Simulation summary

r²SCAN+rVV10 predicts that germanium(II) selenide (GeSe) (space group I4/m) has a VB1–VB2 splitting of 0.02 eV.
DFT (r2SCAN) gives Ag4HgGe2S7 (space group Cc) a VB1–VB2 splitting of 0.07 eV.
r²SCAN+rVV10 predicts that C4H7N5O2 (space group P21/c) has a VB1–VB2 splitting of 0.00 eV.
DFT (r2SCAN) gives Bi2CuAlS5 (space group Cmc21) a VB1–VB2 splitting of 0.14 eV.
r²SCAN+rVV10 gives C9H5AsS2 (space group P21/c) a VB1–VB2 splitting of 0.00 eV.
r²SCAN+rVV10 gives RbLuHgS3 (space group Cmcm) a VB1–VB2 splitting of 0.03 eV.
DFT (r2SCAN) gives Nd6WO12 (space group R-3) a VB1–VB2 splitting of 0.00 eV.
DFT (r2SCAN) predicts that scandium metaphosphate (ScP3O9) (space group Cc) has a VB1–VB2 splitting of 0.00 eV.
r²SCAN+rVV10 predicts that SrAl2As2 (space group R-3m) has a VB1–VB2 splitting of 1.51 eV.
DFT (r2SCAN) predicts that MgHfTeO6 (space group P-31c) has a VB1–VB2 splitting of 0.00 eV.
r²SCAN+rVV10 gives K2PdTeSe (space group Imm2) a VB1–VB2 splitting of 0.01 eV.
DFT (r2SCAN) gives Ba2Zr7O16 (space group R-3) a VB1–VB2 splitting of 0.05 eV.
r²SCAN+rVV10 predicts that K2PdAs2Se6 (space group P-3) has a VB1–VB2 splitting of 0.33 eV.
r²SCAN+rVV10 predicts that CsNiCl3-type cesium cadmium tribromide has a VB1–VB2 splitting of 0.00 eV.
r²SCAN+rVV10 gives C9H12O5 (space group P-1) a VB1–VB2 splitting of 0.00 eV.
DFT (r2SCAN) gives Bi14MoO24 (space group P1) a VB1–VB2 splitting of 0.01 eV.
r²SCAN+rVV10 predicts that Ba2SiSe3S (space group P21/m) has a VB1–VB2 splitting of 0.03 eV.
r²SCAN+rVV10 predicts that Ba4SiSb4 (space group P42/nmc) has a VB1–VB2 splitting of 0.00 eV.
r²SCAN+rVV10 gives Ca3TeSe2 (space group Immm) a VB1–VB2 splitting of 0.13 eV.
DFT (r2SCAN) predicts that anhydrous magnesium perchlorate (Mg(ClO4)2) (space group P21/c) has a VB1–VB2 splitting of 0.00 eV.
r²SCAN+rVV10 predicts that YAgTeS (space group R-3m) has a VB1–VB2 splitting of 0.00 eV.
r²SCAN+rVV10 gives β-Tl2UO2(TeO3)2 a VB1–VB2 splitting of 0.00 eV.
r²SCAN+rVV10 predicts that C8H14N4OS (space group P-1) has a VB1–VB2 splitting of 0.01 eV.
DFT (r2SCAN) predicts that NH4CsBr2 (space group I41/amd) has a VB1–VB2 splitting of 0.00 eV.